First-principles data

Mg3Y3PtSi2 [#157] was studied in r2SCAN+D3(BJ)-ATM+SOC, where its density of states within about 0.4 eV of the Fermi level equals 0.334 states/eV per atom.
Substitutional Sn on the Ga site in Sc4RuCu2Ga [#166] (1 in 4) was studied in HISS, where its density of states within about 0.4 eV of the Fermi level equals 0.458 states/eV per atom.
Within DFT (r2SCAN), substitutional Cu on the Pt site (site 2 of 3) in Sr2Pt4Zn3Al [#115] (12.5% Cu) is found to have a density of states within about 0.4 eV of the Fermi level of 0.371 states/eV per atom.
Within DFT (r2SCAN), Ti3V2Al [#65] is found to have a density of states within about 0.4 eV of the Fermi level of 1.475 states/eV per atom, a shear modulus (Hill average) of 36.55 GPa, a Young's modulus (Hill average) of 100.5 GPa, a Poisson's ratio (Hill average) of 0.375, a longitudinal speed of sound in a polycrystal of 6.116 km/s and a transverse speed of sound in a polycrystal of 2.737 km/s.
A neutral vacancy on the Ti sublattice (11-fold site) in Ti2Al [#194] (36-atom cell) was studied in DFT (PBEsol), where its density of states within about 0.4 eV of the Fermi level equals 1.120 states/eV per atom.
Within hybrid DFT (HSE06), Mg14GaSn [P4/mmm] is found to have a density of states within about 0.4 eV of the Fermi level of 0.352 states/eV per atom.
Within r2SCAN+SOC, a neutral Te vacancy (site 1 of 2) in Sc4GaTe2Se [P2/m] (32-atom cell) is found to have a density of states within about 0.4 eV of the Fermi level of 0.436 states/eV per atom.
Substitutional Zr on the Ti site (14-fold site) in Ti4GeN2 [#63] (1 in 24) was studied in DFT (PBEsol), where its density of states within about 0.4 eV of the Fermi level equals 0.484 states/eV per atom.
A neutral Ni vacancy (next to 9 Ni and 1 P) in LaNi8P2 [C2/m] (33-atom cell) was studied in optB88-vdW, where its density of states within about 0.4 eV of the Fermi level equals 0.770 states/eV per atom.
Substitutional Ti on the vanadium site in corundum vanadium sesquioxide [#167] (1 in 16) was studied in DFT (PBEsol), where its density of states within about 0.4 eV of the Fermi level equals 0.517 states/eV per atom, its spin polarisation near the Fermi level equals 28.27 %, its net spin moment of the cell equals 16.75 μB and its largest spin moment on one atom equals 0.986 μB.
Neutral interstitial N in Ba3Ir4In4 [#121] (33-atom cell) was studied in DFT (r2SCAN), where its density of states within about 0.4 eV of the Fermi level equals 0.616 states/eV per atom.
Within DFT (PBEsol), SrNiCuSi [#187] is found to have a density of states within about 0.4 eV of the Fermi level of 0.493 states/eV per atom.
SrAg9Zn3 [#2] was studied in DFT (r2SCAN), where its density of states within about 0.4 eV of the Fermi level equals 0.320 states/eV per atom.
Neutral interstitial Sc in Sc6PtTe2 [#157] (27-atom cell) was studied in DFT (r2SCAN), where its density of states within about 0.4 eV of the Fermi level equals 0.891 states/eV per atom.
Within SCAN+rVV10, a neutral Zr antisite on the Pd site in ZrPdIn2 [#123] (32-atom cell) is found to have a density of states within about 0.4 eV of the Fermi level of 0.455 states/eV per atom.
Substitutional Cu on the Ir site (site 3 of 3) in Ca2Ir4NiP3 [#115] (1 in 12) was studied in r2SCAN+SOC, where its density of states within about 0.4 eV of the Fermi level equals 0.475 states/eV per atom.
A neutral Sc antisite on the Ga site in Sc2CoGa [#225] (32-atom cell) was studied in DFT (PBEsol) (remark: not the ground state), where its density of states within about 0.4 eV of the Fermi level equals 0.776 states/eV per atom, its net spin moment of the cell equals 0.000 μB and its largest spin moment on one atom equals 0.000 μB.
Within hybrid DFT (HSE06), IrNi3CuAl5 [P4mm] is found to have a density of states within about 0.4 eV of the Fermi level of 0.244 states/eV per atom.
Within r2SCAN+SOC, substitutional Bi on the Sn site (3-fold site) in Y3Co2Sn3 [#2] (1 in 12) is found to have a density of states within about 0.4 eV of the Fermi level of 0.623 states/eV per atom.
Within DFT (PBEsol), TiCo6Si5 [#10] is found to have a density of states within about 0.4 eV of the Fermi level of 0.703 states/eV per atom, a spin polarisation near the Fermi level of -3.38 % and a largest spin moment on one atom of 0.487 μB.
Within r2SCAN+SOC, AuAl [#162] is found to have a density of states within about 0.4 eV of the Fermi level of 0.195 states/eV per atom.
A neutral Si antisite on the Co site in Co2AlSi [#225] (32-atom cell) was studied in HISS, where its density of states within about 0.4 eV of the Fermi level equals 0.147 states/eV per atom, its spin polarisation near the Fermi level equals 8.40 %, its net spin moment of the cell equals 13.55 μB and its largest spin moment on one atom equals 1.236 μB.
Within DFT (PBEsol), V6Ir3Rh [Amm2] is found to have a density of states within about 0.4 eV of the Fermi level of 0.934 states/eV per atom and an energy of mixing from V3Rh2 and V3Ir2 in the I4/mmm structure of -3.068 meV/atom.
Within SOGGA, LaZnGe [#119] is found to have a density of states within about 0.4 eV of the Fermi level of 0.550 states/eV per atom.